DFT results

formula	space group	case	method	remark	result
BaCaHfSnO6	F-43m	-	DFT (PBE)	-	calculated minimum direct energy gap 3.942 eV
LaY4N5	R-3m	-	r2SCAN meta-GGA	-	lowest zone-centre optic mode frequency (negative when imaginary) 52.11 cm-1
cubic AgAl3	Pm-3m, cubic	-	DFT-LDA	-	mean atomic volume 16.0 Å^3/atom
zinc-blende KCl	-	-	r2SCAN meta-GGA	doubtful: it includes the strain energy of another functional's geometry	relative energy (rocksalt phase = 0) 140.0 meV per atom
MoFe2B4	Immm	+0.75% biaxial strain in the (100) plane	PET-OMat-S (machine-learned potential)	-	E_strained − E_unstrained 1.696 meV per atom; average in-plane normal stress (+ tensile, − compressive) 4.386 GPa
tetragonal RbTi2PCl6	P4/mmm, tetragonal	-	PET-OMat-S (machine-learned potential)	-	lowest zone-centre optic mode frequency (negative when imaginary) 62.08 cm-1
rhombohedral ordered PbS0.5Se0.5	R-3m, rhombohedral	starting from the monoclinic Cm structure	SevenNet-l3i5 (machine-learned potential)	-	energy difference ΔE with respect to the R-3m phase 0.00 meV per atom
orthorhombic SnSi3C2Ge2	Cmm2, orthorhombic	pressure: 5 GPa	DFT (PBEsol)	-	N(E) within ~0.2 eV of E_F 0.205 states/eV per atom